Simulation summary

Calculations on Ti on Ni's site in NiSi2 (Fm-3m) with r²SCAN (remark: not checked against measurements) yield a dissolution energy of Ti with elemental bulk Ti and Ni as reference states of 2.01 eV.
Calculations on an extra La atom in hydrogenated amorphous silicon carbonitride (SiCN:H) with 21% H (charge +2, Fermi level at mid-gap, mean over cells' lowest sites) with r²SCAN (remark: not checked against measurements; the glass is a bond-switching model; the guest binds to a flaw of the glass in some cells; the glass settled further in some cells; charge or spin leaves the guest in some cells) yield a solution energy relative to bulk La of -2.06 eV and a formation energy with μ_La set to the energy of an isolated La atom of -5.99 eV.
With r²SCAN, we obtain for a single interstitial Re atom in a-W₃₉Si₂₃N₃₈ (relaxation started from the biggest holes in the network, averaged over sites) (remark: not checked against measurements; a learned potential made the glass; the glass settled further at some sites) a solution energy relative to bulk Re of 0.86 eV.
With optB86b-vdW on r²SCAN geometries, we obtain for substitutional Y in rhodium (Fm3̄m) (remark: not checked against measurements) a solution energy of Y relative to bulk Y of -1.00 eV.
With r²SCAN, we obtain for Sc on Ti's site in TiSi (Pnma) (remark: not checked against measurements) a dissolution energy of Sc with elemental bulk Sc and Ti as reference states of 0.21 eV.
With PBEsol on r²SCAN geometries, we obtain for Cd substituting for Al in tantalum aluminum carbide (Ta₂AlC) (P6₃/mmc) (remark: not checked against measurements) a dissolution energy of Cd with elemental bulk Cd and Al as reference states of 0.96 eV.
With r²SCAN, we obtain for the bound P–vacancy pair, with the vacancy on the Al site, in Ni-Al compound Ni₂Al₃ (P3̄m1) (lowest-energy Al site, P coordinated by 5 Ni and 6 Al, vacancy formation energy included, P referenced to P2 gas and Al to the pure element) (remark: not checked against measurements) an E_sol (no ZPE) of -0.48 eV and a dissolution energy including zero-point vibrational energy of -0.46 eV.
Calculations on a single interstitial Si atom in a-Ni₅₅W₄₅ (relaxation started from the biggest holes in the network, averaged over sites) with r²SCAN (remark: not checked against measurements; a learned potential made the glass) yield a solution energy relative to bulk Si of -1.07 eV and a transition-state solution energy for the easiest hop, relative to bulk silicon of 0.48 eV.
Calculations on interstitial P in dititanium nitride (P4₂/mnm) (most stable, P-for-N kick-out, P surrounded by 6 Ti, host N relaxed off lattice sites, reservoir P2(g)) with r²SCAN (remark: not checked against measurements; the lowest interstitial has a host atom off its site, which may take a high barrier to reach; in the undisturbed crystal it would dissolve less, bind to vacancies more strongly and perhaps move faster) yield an E_sol (no ZPE) of -0.37 eV and a dissolution energy including zero-point vibrational energy of -0.31 eV.
Calculations on Y on Ru's site in Ru2Al3 (I4/mmm) (rich limits set by the pure elements or spontaneous vacancies, ignoring other compounds) with r²SCAN (remark: not checked against measurements) yield a dissolution energy of Y from bulk Y (Ru-rich) of 2.85 eV and a dissolution energy of Y from bulk Y (Al-rich) of 0.94 eV.
Calculations on interstitial Cl in NbC (Fm-3m) (most stable site, Cl taken from HCl with release of H2) with PBEsol on rescaled r²SCAN geometries (remark: not checked against measurements; the defect's cell may have distorted, which slightly raises its energy; the small cell strains the interstitial, raising its energy) yield an E_sol (no ZPE) of 7.56 eV and a ΔE_sol (with r2SCAN ZPE correction) of 7.57 eV.
With PBEsol on r²SCAN geometries, we obtain for a single interstitial Ag atom in a-LaAlO₃ (charge state 0, averaged over the lowest-energy site in each cell) (remark: not checked against measurements; a learned potential made the glass) a solution energy relative to bulk Ag of 2.43 eV and a formation energy with μ_Ag set to the energy of an isolated Ag atom of -0.66 eV.
With PBEsol on r²SCAN geometries, we obtain for Fe on Mo's site in MoC (P-6m2) (remark: not checked against measurements) a dissolution energy of Fe with elemental bulk Fe and Mo as reference states of 1.62 eV.
Calculations on an extra Pd atom in amorphous TaC (relaxed from the largest voids, mean over sites) with r²SCAN (remark: not checked against measurements; a learned potential made the glass; the glass settled further at some sites) yield a solution energy relative to bulk Pd of -0.39 eV.
Calculations on Ca substituting for Ti in pentatitanium trisilicide (P6₃/mcm) (lowest-energy inequivalent site, rich limits bounded by the elemental phases or spontaneous vacancy formation, competing compounds not considered) with PBEsol on r²SCAN geometries (remark: not checked against measurements) yield a dissolution energy of Ca from bulk Ca (Ti-rich) of 1.99 eV and a dissolution energy of Ca from bulk Ca (Si-rich) of 0.65 eV.
With RPBE on r²SCAN geometries, we obtain for interstitial Ir in palladium silicide (P6̄2m) (remark: not checked against measurements; it pushes an atom of Pd off its site) a solution energy of Ir relative to bulk Ir of 0.45 eV.
With PBEsol on r²SCAN geometries, we obtain for La substituting for Ti in titanium nitride (Fm3̄m) (rich limits from the elemental reference phases or the onset of spontaneous vacancy formation, neglecting secondary compound phases) (remark: not checked against measurements) a dissolution energy of La from bulk La (Ti-rich) of 3.92 eV and a dissolution energy of La from bulk La (N-rich) of 1.38 eV.
Calculations on yttrium interstitial in hydrogenated SiCN glass, 21 at.% hydrogen (in charge state +3, EF = (E_VBM + E_CBM)/2, averaged over the most favourable site per cell) with HSE06 on r²SCAN geometries (remark: not checked against measurements; the glass is a bond-switching model; the guest binds to a flaw of the glass in some cells; the glass settled further in some cells) yield a formation energy with μ_Y set to the energy of an isolated Y atom of -4.55 eV.
With r²SCAN, we obtain for an interstitial magnesium impurity in amorphous hydrogenated carbon (a-C:H, 36% H) (charge state 0, averaged over the lowest-energy site in each cell) (remark: not checked against measurements; the glass is a bond-switching model; the glass settled further in some cells) a solution energy relative to bulk Mg of 1.12 eV and a formation energy with μ_Mg set to the energy of an isolated Mg atom of -0.59 eV.
Calculations on interstitial Ar in cobalt aluminide (Pm3̄m) (lowest-energy site, Ar coordinated by 2 Co and 4 Al, relative to Ar gas) with RPBE on rescaled r²SCAN geometries (remark: not checked against measurements; run without spin, though r2SCAN would give the crystal moments; the small cell strains the interstitial, raising its energy) yield an E_sol (no ZPE) of 13.21 eV and a ΔE_sol (with r2SCAN ZPE correction) of 13.28 eV.
With r²SCAN, we obtain for interstitial Be in vanadium aluminum carbide (P6₃/mmc) (remark: not checked against measurements) a solution energy of Be relative to bulk Be of 1.91 eV.
Calculations on interstitial Rh in niobium nitride (P6̄m2) with r²SCAN (remark: not checked against measurements) yield a solution energy of Rh relative to bulk Rh of 10.00 eV.
With r²SCAN+rVV10 on rescaled r²SCAN geometries, we obtain for the C–vacancy complex in zirconium (P6₃/mmc) (C coordinated by 6 Zr, vacancy formation energy included, C from CH₄ releasing H₂) (remark: not checked against measurements; a site further from the vacancy may bind it more) an E_sol (no ZPE) of 1.72 eV and a ΔE_sol (with r2SCAN ZPE correction) of 1.15 eV.
With PBEsol on r²SCAN geometries, we obtain for Os on Hf's site in Hf (P63/mmc) (remark: not checked against measurements) a solution energy of Os relative to bulk Os of 0.36 eV.
With PBEsol on rescaled r²SCAN geometries, we obtain for interstitial C in trimolybdenum silicide (Pm3̄n) (most favorable C site, 1 Si + 1 Mo coordination, μ_C = μ(diamond)) (remark: not checked against measurements) an E_sol (no ZPE) of 3.58 eV.
Calculations on Sc substituting for Pt in platinum dialuminide (Fm3̄m) with r²SCAN (remark: not checked against measurements) yield a dissolution energy of Sc with elemental bulk Sc and Pt as reference states of 4.26 eV.
With RPBE on r²SCAN geometries, we obtain for Au substituting for Ni in trinickel silicide (Pm3̄m) (remark: not checked against measurements) a dissolution energy of Au with elemental bulk Au and Ni as reference states of 1.33 eV.
With r²SCAN, we obtain for the bound B–vacancy pair, with the vacancy on the Si site, in cobalt disilicide (Fm3̄m) (B coordinated by 4 Co and 3 Si, vacancy formation energy included, B referenced to α-rhombohedral boron and removed Si to elemental Si) (remark: not checked against measurements) an E_sol (no ZPE) of 1.81 eV.
With r²SCAN, we obtain for interstitial Ru in titanium (P6₃/mmc) (remark: not checked against measurements) a solution energy of Ru relative to bulk Ru of 0.74 eV.
With RPBE on r²SCAN geometries, we obtain for Sn substituting for Ti in titanium carbide (Fm3̄m) (remark: not checked against measurements) a dissolution energy of Sn with elemental bulk Sn and Ti as reference states of 6.38 eV.
With DD-PBE0 on r²SCAN geometries, we obtain for an extra Mo atom in amorphous As2Se3 (charge 0, mean over cells' lowest sites) (remark: not checked against measurements; a learned potential made the glass; the guest binds to a flaw of the glass in some cells; the glass settled further in some cells) a formation energy with μ_Mo set to the energy of an isolated Mo atom of -5.81 eV.
Calculations on Co substituting for Au in purple plague (Fm3̄m) (rich limits from the elemental reference phases or the onset of spontaneous vacancy formation, neglecting secondary compound phases) with RPBE on r²SCAN geometries (remark: not checked against measurements) yield a dissolution energy of Co from bulk Co (Au-rich) of 0.10 eV and a dissolution energy of Co from bulk Co (Al-rich) of -1.15 eV.